* Sn2Si3CGe4 (No. 160): DFT (PBEsol) formation enthalpy 0.3 eV per atom
* Ba3PbSn4O12 (No. 25): DFT (PBEsol) formation enthalpy -2.1 eV per atom
* W4S5Te3 (Pm): SevenNet-0+D3(BJ) (machine-learned potential) formation enthalpy -0.6 eV per atom
* IrPdCo2Ge4 (No. 6): DFT (PBE) formation enthalpy -0.3 eV per atom
* Sc2GeSb2Te7 (No. 164): DFT-LDA formation enthalpy -0.5 eV per atom
* Li3VP2O8 (C2/m): PBE+U formation enthalpy -2.7 eV per atom
* Ti2ZrMoSi4 (Pm): MACE-MPA-0 (machine-learned potential) formation enthalpy -0.7 eV per atom
* ordered Pd2Si0.5Ge0.5 (No. 187): RPBE formation enthalpy -0.4 eV per atom